First-principles data

## Ru-doped Σ5 (310)[001] symmetric tilt grain boundary of bcc Mo, one solute atom per 0.78 nm²
RPBE results
remark: the same calculation in r2SCAN missed its lab check
segregation energy from a substitutional site in bulk Mo (negative if bound) (most stable site): -0.65 eV